Computed values

PET-OMAD-S (machine-learned potential) run on SrGaSb (space group P3m1) finished: Voigt–Reuss–Hill shear modulus = 19.57 GPa, Young's modulus (Voigt–Reuss–Hill average) = 50.02 GPa, C11 = 71.34 GPa, C12 = 25.54 GPa, C13 = 28.07 GPa, C33 = 42.22 GPa
GGA-PBEsol run on BaP4 (space group P21/c) finished: Voigt–Reuss–Hill shear modulus = 10.98 GPa, Young's modulus (Voigt–Reuss–Hill average) = 30.14 GPa, Poisson's ratio (Hill) = 0.372, polycrystalline longitudinal sound velocity = 4.094 km s⁻¹, polycrystalline transverse sound velocity = 1.848 km s⁻¹, elastic-constant Debye temperature T_D = 206.9 K
rVV10 run on As4SO3 (space group P1) finished: Voigt–Reuss–Hill shear modulus = 11.35 GPa, Young's modulus (Voigt–Reuss–Hill average) = 29.73 GPa, maximum phonon frequency at Γ (simulation cell) = 546.7 cm^-1, Poisson's ratio (Hill) = 0.310
PET-OMat-S (machine-learned potential) run on NaBaAs (space group P4/nmm) finished: Voigt–Reuss–Hill shear modulus = 17.91 GPa, Young's modulus (Voigt–Reuss–Hill average) = 44.54 GPa, C11 = 57.72 GPa, C12 = 12.84 GPa, C13 = 19.35 GPa, C33 = 42.55 GPa
PET-OMat-S (machine-learned potential) run on V6WSi (space group Pm-3) finished: Voigt–Reuss–Hill shear modulus = 75.28 GPa, Young's modulus (Voigt–Reuss–Hill average) = 201.0 GPa, C11 = 322.0 GPa, C12 = 143.2 GPa, C44 = 67.12 GPa, Poisson's ratio (Hill) = 0.335
PET-MAD-S 1.6 (machine-learned potential) run on SrCaPt2Mg (space group Imm2) finished: Voigt–Reuss–Hill shear modulus = 31.25 GPa, Young's modulus (Voigt–Reuss–Hill average) = 80.10 GPa, Poisson's ratio (Hill) = 0.282, polycrystalline longitudinal sound velocity = 3.653 km s⁻¹, polycrystalline transverse sound velocity = 2.013 km s⁻¹, elastic-constant Debye temperature T_D = 233.7 K
HSE run on Sc2FeCuCo4C2 (space group I4/mmm) finished: Voigt–Reuss–Hill shear modulus = 100.7 GPa, Young's modulus (Voigt–Reuss–Hill average) = 262.3 GPa, Poisson's ratio (Hill) = 0.303, polycrystalline longitudinal sound velocity = 7.063 km s⁻¹, polycrystalline transverse sound velocity = 3.756 km s⁻¹, elastic-constant Debye temperature T_D = 563.3 K
SevenNet-0 (machine-learned potential) run on TiNbCu6 (space group P4/mmm) finished: Voigt–Reuss–Hill shear modulus = 27.79 GPa, Young's modulus (Voigt–Reuss–Hill average) = 78.49 GPa, C11 = 198.8 GPa, C12 = 102.5 GPa, C13 = 144.1 GPa, C33 = 160.0 GPa
PET-OMat-S (machine-learned potential) run on Zr2AuGa (space group P4/mmm) finished: Voigt–Reuss–Hill shear modulus = 37.72 GPa, Young's modulus (Voigt–Reuss–Hill average) = 102.0 GPa, C11 = 129.2 GPa, C12 = 101.7 GPa, C13 = 102.8 GPa, C33 = 173.0 GPa
PET-MAD-S 1.6 (machine-learned potential) run on HfZr5N6 (space group P-6m2) finished: Voigt–Reuss–Hill shear modulus = 168.5 GPa, Young's modulus (Voigt–Reuss–Hill average) = 408.8 GPa, C11 = 474.6 GPa, C12 = 106.1 GPa, C13 = 114.2 GPa, C33 = 523.9 GPa
MACE-MPA-0 (machine-learned potential) run on HfNi2Ge (space group P63/mmc) finished: Voigt–Reuss–Hill shear modulus = 85.39 GPa, Young's modulus (Voigt–Reuss–Hill average) = 219.9 GPa, C11 = 300.2 GPa, C12 = 141.7 GPa, C13 = 90.46 GPa, C33 = 312.1 GPa
PET-OMat-S (machine-learned potential) run on La2AuCuGe2 (space group P-6m2) finished: Voigt–Reuss–Hill shear modulus = 37.38 GPa, Young's modulus (Voigt–Reuss–Hill average) = 96.18 GPa, C11 = 150.2 GPa, C12 = 58.50 GPa, C13 = 51.92 GPa, C33 = 83.24 GPa
PET-OMAD-S (machine-learned potential) run on CaPd2Ag4 (space group I4/mmm) finished: Voigt–Reuss–Hill shear modulus = 33.39 GPa, Young's modulus (Voigt–Reuss–Hill average) = 90.59 GPa, C11 = 138.0 GPa, C12 = 106.6 GPa, C13 = 69.41 GPa, C33 = 181.6 GPa
PET-OMAD-S (machine-learned potential) run on Y2LiSn (space group P4/mmm) finished: Voigt–Reuss–Hill shear modulus = 29.76 GPa, Young's modulus (Voigt–Reuss–Hill average) = 74.26 GPa, C11 = 93.03 GPa, C12 = 11.74 GPa, C13 = 39.80 GPa, C33 = 73.48 GPa
PET-OMAD-S (machine-learned potential) run on CuGe2P3 (space group Imm2) finished: Voigt–Reuss–Hill shear modulus = 40.63 GPa, Young's modulus (Voigt–Reuss–Hill average) = 105.5 GPa, Poisson's ratio (Hill) = 0.298, polycrystalline longitudinal sound velocity = 5.666 km s⁻¹, polycrystalline transverse sound velocity = 3.037 km s⁻¹, elastic-constant Debye temperature T_D = 378.7 K [experiment: CuGe2P3 (phase not stated): Debye temperature 429 K (from elastic constants)]
PET-OMAD-S (machine-learned potential) run on TiWGe (space group P-62m) finished: Voigt–Reuss–Hill shear modulus = 73.92 GPa, Young's modulus (Voigt–Reuss–Hill average) = 196.4 GPa, C11 = 308.6 GPa, C12 = 163.7 GPa, C13 = 142.8 GPa, C33 = 231.3 GPa